Calculated properties

Within DFT-r2SCAN, a dilute Ga solute in Hf3Si2 in P4/mbm is found to have an enthalpy of solution of Ga substituting for Si of -0.55 eV, a solution energy of Ga on the Si site at saturation of 0.14 eV, a ΔV per Ga-for-Si substitution of 2.6 Å^3 and a Ga–vacancy binding energy for Ga on the Si site of -0.08 eV.